DFT results

## B4PAs2Sb [Cm], (010) facet, 6.8 Å film
DFT-PBEsol results
surface energy: 1.56 J/m²

## ordered SrMg0.5Zn0.5 [P4/mmm], (110) facet, 11.0 Å film
DFT (r2SCAN) results
nearest-neighbor distance averaged over all atoms: 3.286 angstrom
slab thickness between the outermost nuclei: 8.495 angstrom
smallest interatomic separation: 3.182 angstrom

## ditantalum pentoxide [Cmmm], substitutional molybdenum on the tantalum site, 25% Mo
TPSS results
net μ_spin per cell: 0.920 μ_B
highest spin moment of any atom: 0.746 μ_B

## brownmillerite C2A, substitutional palladium on the calcium site, 12.5% Pd
DFT (r2SCAN) results
net μ_spin per cell: 2 μ_B
highest spin moment of any atom: 1.303 μ_B

## Mg4Rh2PtAu [R-3m], neutral missing platinum atom, 32-atom cell, from the pure elements
PET-OMat-S (machine-learned potential) results
defect formation enthalpy ΔH_f: 2.12 eV

## SnGe2 [I-4m2], substitutional aluminum on the germanium site (next to 4 Sn), 1 in 20
DFT-PBEsol results
density of states N(E) averaged over approximately E_F ± 0.4 eV: 0.159 states/eV per atom

## Ca3Lu4O9 [R3], neutral lutetium self-interstitial, 32-atom cell
DFT (r2SCAN) results
largest displacement of a host atom: 1.812 angstrom

## divanadium pentoxide [Fdd2], neutral missing oxygen atom (site 3 of 3), 28-atom cell, O-rich
DFT (LDA) results
remark: doubtful: it includes the strain energy of another functional's geometry
defect formation enthalpy ΔH_f: 2.48 eV